DFT results

Formula, Symmetry, Theory, Result
Tl2CeBr6, R-3, r²SCAN+rVV10, number of 4p electrons per bromine atom in filled states 5.3; centre of gravity of the occupied Br 4p states with respect to the top of the valence band -1.25 eV
MoCr2Rh5, "I4/mmm, No. 139", r2SCAN meta-GGA, "number of 4d electrons per molybdenum atom in filled states 5.2; molybdenum 4d band centre (filled states only, Fermi level at zero) -2.99 eV; number of 3d electrons per chromium atom in filled states 4.9; chromium 3d band centre (filled states only, Fermi level at zero) -2.29 eV; number of 4d electrons per rhodium atom in filled states 8.2; rhodium 4d band centre (filled states only, Fermi level at zero) -3.15 eV"
YRhBi, F-43m, r2SCAN meta-GGA, "number of 6p electrons per bismuth atom in filled states 3.5; bismuth 6p band centre (filled states only, Fermi level at zero) -2.66 eV"
CuC3N3H4Cl, "P-1, No. 2", r²SCAN+rVV10, number of 3d electrons per copper atom in filled states 9.7; centre of gravity of the occupied Cu 3d states with respect to the top of the valence band -0.75 eV; number of 2p electrons per carbon atom in filled states 2.3; centre of gravity of the occupied C 2p states with respect to the top of the valence band -7.06 eV; number of 2p electrons per nitrogen atom in filled states 2.8; centre of gravity of the occupied N 2p states with respect to the top of the valence band -6.19 eV
KLaGa2I6, "R3, No. 146", r²SCAN+rVV10, number of 3p electrons per potassium atom in filled states 6.0; centre of gravity of the occupied K 3p states with respect to the top of the valence band -14.04 eV; number of 5d electrons per lanthanum atom in filled states 1.7; number of 4f electrons per lanthanum atom in filled states 0.2; centre of gravity of the occupied La 4f states with respect to the top of the valence band -1.98 eV; number of 4s electrons per gallium atom in filled states 1.9
Sc8Fe2Ga, "C2/m, No. 12", r2SCAN meta-GGA, "number of 3d electrons per scandium atom in filled states 1.9; scandium 3d band centre (filled states only, Fermi level at zero) -1.40 eV; number of 3d electrons per iron atom in filled states 6.9; iron 3d band centre (filled states only, Fermi level at zero) -2.02 eV; number of 4s electrons per gallium atom in filled states 1.3; gallium 4s band centre (filled states only, Fermi level at zero) -6.32 eV"
Sr2PdIn7, P-4m2, r2SCAN meta-GGA, "number of 4d electrons per palladium atom in filled states 9.4; palladium 4d band centre (filled states only, Fermi level at zero) -2.53 eV; number of 5s electrons per indium atom in filled states 1.1; indium 5s band centre (filled states only, Fermi level at zero) -5.88 eV; number of 5p electrons per indium atom in filled states 2.3; indium 5p band centre (filled states only, Fermi level at zero) -2.86 eV"
Pd4CuGaP, P4/mmm, r2SCAN meta-GGA, "number of 4p electrons per gallium atom in filled states 2.2; gallium 4p band centre (filled states only, Fermi level at zero) -4.33 eV; number of 3p electrons per phosphorus atom in filled states 3.5; phosphorus 3p band centre (filled states only, Fermi level at zero) -5.52 eV"
KSrNb2O6F, Immm, r2SCAN meta-GGA, number of 2p electrons per fluorine atom in filled states 5.7; centre of gravity of the occupied F 2p states with respect to the top of the valence band -4.16 eV
Cu3Ru4O12, "Im-3, No. 204", r²SCAN+U, "number of 3d electrons per copper atom in filled states 9.2; copper 3d band centre (filled states only, Fermi level at zero) -4.48 eV; number of 4d electrons per ruthenium atom in filled states 5.8; ruthenium 4d band centre (filled states only, Fermi level at zero) -4.20 eV; number of 2p electrons per oxygen atom in filled states 4.9; oxygen 2p band centre (filled states only, Fermi level at zero) -4.65 eV"
Th2CuSi3, "P-6m2, No. 187", r2SCAN meta-GGA, "number of 6d electrons per thorium atom in filled states 3.0; thorium 6d band centre (filled states only, Fermi level at zero) -2.88 eV; number of 5f electrons per thorium atom in filled states 0.5; thorium 5f band centre (filled states only, Fermi level at zero) -1.89 eV; number of 3d electrons per copper atom in filled states 9.6; copper 3d band centre (filled states only, Fermi level at zero) -3.90 eV"
Na7O2I3, I4/mmm, r2SCAN meta-GGA, number of 2p electrons per oxygen atom in filled states 5.4; centre of gravity of the occupied O 2p states with respect to the top of the valence band -0.24 eV; number of 5p electrons per iodine atom in filled states 5.7; centre of gravity of the occupied I 5p states with respect to the top of the valence band -2.72 eV